Task: estimate the DFT-LDA result for the point defect Zn$_\text{Au}$ in cubic AlAu$_{2}$Hf (Fm-3m) (on 1 of 16 sublattice sites) (remark: doubtful: it includes the strain energy of another functional's geometry).
Answer: substitution energy 0.92 eV

Task: estimate the SevenNet-0 (machine-learned potential) result for the point defect P$_\text{S}$ in tetragonal HgAg$_{2}$GeS$_{4}$ (I-42m) (on 1 of 16 sublattice sites).
Answer: substitution energy 0.89 eV

Task: estimate the PET-OMat-S (machine-learned potential) result for the point defect Pb$_\text{Sn}$ in tetragonal SnZn$_{2}$Ru$_{4}$Ge (P4/mmm) (on 1 of 4 sublattice sites).
Answer: substitution energy 1.52 eV

Task: estimate the HSE06+D3(BJ) result for the point defect As$_\text{S}$ (3-fold site) in orthorhombic antimony trisulfide (on 1 of 24 sublattice sites) (remark: doubtful: it includes the strain energy of another functional's geometry).
Answer: substitution energy 1.92 eV

Q: What does r2SCAN+rVV10 give for the point defect As$_\text{N}$ (site 3 of 4) in monoclinic AlSc$_{7}$N$_{8}$ (P2/m) (on 1 of 16 sublattice sites)?
A: The substitution energy is 5.24 eV.

Q: What does MS-B86bl give for the point defect Mn$_\text{Cr}$ in tetragonal dichromium boride (Cr$_{2}$B) (I4/mcm) (on 1 of 16 sublattice sites) (remark: doubtful: it includes the strain energy of another functional's geometry)?
A: The substitution energy is -0.08 eV.

Q: What does HSE06 hybrid DFT give for the point defect N$_\text{C}$ (site 1 of 3) in trigonal Nb$_{2}$Ta$_{4}$C$_{3}$ (P3m1) (on 1 of 12 sublattice sites)?
A: The substitution energy is -0.64 eV.

Task: estimate the DFT (PBEsol) result for Ge substituting for As (site 2 of 5) in In2Ga2BAs5 (Cm) (1 in 15).
Answer: substitution energy 0.81 eV

Task: estimate the TM result for the point defect P$_\text{Pb}$ (3-fold site) in tetragonal red lead (Pb$_{3}$O$_{4}$) (P4$_{2}$/mbc) (on 1 of 12 sublattice sites) (remark: doubtful: it includes the strain energy of another functional's geometry).
Answer: substitution energy -0.66 eV

Q: What does optB88-vdW give for Tl substituting for In (site 3 of 3) in Sr2AuIn3 (Cm) (1 in 12) (remark: doubtful: it includes the strain energy of another functional's geometry)?
A: The substitution energy is 0.31 eV.

Task: estimate the DFT (PBEsol) result for the point defect Bi$_\text{S}$ (site 3 of 3) in monoclinic hafnium trisulfide (HfS$_{3}$) (P2$_{1}$/m) (on 1 of 24 sublattice sites) (remark: doubtful: it includes the strain energy of another functional's geometry).
Answer: substitution energy 4.35 eV

Task: estimate the DFT (PBEsol) result for the point defect Bi$_\text{Sn}$ in tetragonal SnTa$_{3}$ (P4/mmm) (on 1 of 8 sublattice sites).
Answer: substitution energy 1.38 eV

Q: What does r2SCAN meta-GGA give for B substituting for N in Ba2IrAgN (P4/mmm) (1 in 6)?
A: The substitution energy is 1.96 eV.

Q: What does r2SCAN+D3(BJ)-ATM give for the point defect Br$_\text{Te}$ (site 2 of 2) in rhombohedral TaTe$_{2}$H (R3m) (on 1 of 32 sublattice sites) (remark: doubtful)?
A: The substitution energy is 0.54 eV.

Q: What does vdW-DF-C09 give for S substituting for As in Ga4PAs2Sb (P-4m2) (1 in 8) (remark: doubtful: it includes the strain energy of another functional's geometry)?
A: The substitution energy is -0.19 eV.

Task: estimate the r2SCAN meta-GGA result for the point defect P$_\text{S}$ in hexagonal titanium monosulfide (TiS) (P-6m2) (on 1 of 27 sublattice sites).
Answer: substitution energy 0.98 eV

Task: estimate the r2SCAN meta-GGA result for the point defect Ca$_\text{Cd}$ in chalcopyrite cadmium germanium phosphide (I-42d) (on 1 of 8 sublattice sites).
Answer: substitution energy -1.08 eV

Task: estimate the r2SCAN meta-GGA result for the point defect Mo$_\text{Zr}$ (15-fold site) in orthorhombic Zr$_{3}$MgN (Cmcm) (on 1 of 18 sublattice sites).
Answer: substitution energy 1.56 eV

Q: What does HSE06 hybrid DFT give for the point defect Bi$_\text{Ni}$ in tetragonal NiPdGe (P4/nmm) (on 1 of 8 sublattice sites)?
A: The substitution energy is 5.00 eV.

Task: estimate the r2SCAN+rVV10 result for the point defect Fe$_\text{Ti}$ (12-fold site) in tetragonal Ti$_{5}$Se$_{4}$ (I4/m) (on 1 of 15 sublattice sites).
Answer: substitution energy 0.82 eV

Q: What does r2SCAN+rVV10 give for Pb substituting for Al (site 1 of 2) in InGa5Al2As8 (R3m) (1 in 6)?
A: The substitution energy is 2.18 eV.

Task: estimate the r2SCAN+D3(BJ) result for Ge substituting for Al in AlSBr (C2/m) (1 in 12).
Answer: substitution energy 3.28 eV

Q: What does r2SCAN+D4 give for the point defect Ag$_\text{Bi}$ in tetragonal bismuth oxyselenide (Bi$_{2}$O$_{2}$Se) (I4/mmm) (on 1 of 10 sublattice sites)?
A: The substitution energy is 2.54 eV.

Task: estimate the DFT (PBEsol) result for the point defect Al$_\text{Cr}$ (site 1 of 2) in rhombohedral BiCr$_{4}$Se$_{8}$ (R-3m) (on 1 of 8 sublattice sites).
Answer: substitution energy -0.82 eV

Task: estimate the r2SCAN meta-GGA result for Co substituting for Pd (next to 8 Pd and 4 Ti) in ScTiPd6 (P4/mmm) (1 in 24) (remark: doubtful).
Answer: substitution energy 0.68 eV

Q: What does r2SCAN+SOC give for Cd substituting for Au (next to 2 Au and 8 Cu) in Au5Cu4Al (P4/mmm) (1 in 20) (remark: doubtful: it includes the strain energy of another functional's geometry)?
A: The substitution energy is 0.09 eV.

Task: estimate the DFT (PBEsol) result for the point defect Sb$_\text{Pb}$ (site 2 of 2) in trigonal Pb$_{2}$NaRbAs$_{2}$ (P3m1) (on 1 of 8 sublattice sites) (remark: doubtful).
Answer: substitution energy 0.28 eV

Task: estimate the BEEF-vdW result for Ga substituting for Zn in TiFe4Zn (F-43m) (1 in 4) (remark: doubtful: it includes the strain energy of another functional's geometry).
Answer: substitution energy -0.53 eV

Q: What does SevenNet-l3i5 (machine-learned potential) give for the point defect Br$_\text{Te}$ (4-fold site) in trigonal VCr$_{4}$Te$_{8}$ (P-3m1) (on 1 of 16 sublattice sites)?
A: The substitution energy is -0.17 eV.

Q: What does SOGGA give for the point defect Mo$_\text{Zr}$ in tetragonal CoFeZr$_{4}$ (I422) (on 1 of 16 sublattice sites) (remark: doubtful: it includes the strain energy of another functional's geometry)?
A: The substitution energy is 0.81 eV.

Task: estimate the r2SCAN meta-GGA result for the point defect Cu$_\text{Zn}$ in monoclinic ZnCd$_{3}$S$_{3}$Se (Cm) (on 1 of 4 sublattice sites).
Answer: substitution energy 1.93 eV

Q: What does HSE06 hybrid DFT give for the point defect Si$_\text{C}$ (next to 2 Ta and 4 Ti) in monoclinic Ta$_{3}$Ti$_{5}$C$_{4}$ (Cm) (on 1 of 8 sublattice sites) (remark: doubtful: it includes the strain energy of another functional's geometry)?
A: The substitution energy is 3.59 eV.